Relaxed structures from a DFT study of the reaction (CH3)2NNH2* → N(CH3)2* + NH2* on Rh(111) precovered with 6.0 Cl per nm²

They can include metastable forms and reference structures, such as a clean host or a free molecule. Learned potentials proposed many of the starting structures, and made any amorphous part.

A slab (Cl6Rh64), relaxed in rev-vdW-DF2 with the first 32 atoms held:
70
Lattice="10.7803 0 0 -5.3901 9.336 0 0 0 25" pbc="T T F"
Rh 0 1.556 6
Rh 2.695 1.556 6
Rh 5.39 1.556 6
Rh 8.085 1.556 6
Rh -1.347 3.89 6
Rh 1.347 3.89 6
Rh 4.043 3.89 6
Rh 6.738 3.89 6
Rh -2.695 6.224 6
Rh 0 6.224 6
Rh 2.695 6.224 6
Rh 5.39 6.224 6
Rh -4.043 8.558 6
Rh -1.348 8.558 6
Rh 1.348 8.558 6
Rh 4.043 8.558 6
Rh 1.347 0.778 8.2
Rh 4.043 0.778 8.2
Rh 6.738 0.778 8.2
Rh 9.433 0.778 8.2
Rh 0 3.112 8.2
Rh 2.695 3.112 8.2
Rh 5.39 3.112 8.2
Rh 8.085 3.112 8.2
Rh -1.347 5.446 8.2
Rh 1.347 5.446 8.2
Rh 4.043 5.446 8.2
Rh 6.738 5.446 8.2
Rh -2.695 7.78 8.2
Rh 0 7.78 8.2
Rh 2.695 7.78 8.2
Rh 5.39 7.78 8.2
Rh 4.04 7.006 10.35
Rh 0.002 9.332 10.342
Rh 8.086 0.012 10.404
Rh 10.772 0.009 10.4
Rh 1.35 2.335 10.355
Rh 4.034 2.328 10.39
Rh 6.721 2.34 10.363
Rh 9.429 2.335 10.354
Rh -2.695 4.669 10.38
Rh -0.007 4.675 10.363
Rh 2.681 4.674 10.394
Rh 5.398 4.674 10.39
Rh -4.041 7.003 10.414
Rh -1.355 7.01 10.359
Rh 1.344 6.997 10.406
Rh -2.698 9.33 10.353
Rh -0.02 1.55 12.529
Rh 5.363 1.559 12.545
Rh -1.347 3.899 12.503
Rh 4.031 3.876 12.513
Rh -1.336 8.564 12.515
Rh 1.349 8.561 12.547
Rh 2.707 1.546 12.558
Rh 8.072 1.565 12.557
Rh 1.389 3.905 12.55
Rh 6.693 3.897 12.564
Rh -2.705 6.233 12.564
Rh -0.005 6.237 12.563
Rh 2.692 6.213 12.566
Rh 5.39 6.22 12.574
Rh -4.033 8.564 12.552
Rh 4.036 8.572 12.565
Cl 0.153 3.097 14.408
Cl 4.046 7.019 14.442
Cl 5.603 0.051 14.463
Cl 2.071 0.295 14.544
Cl 7.547 2.886 14.52
Cl -1.387 6.227 14.537
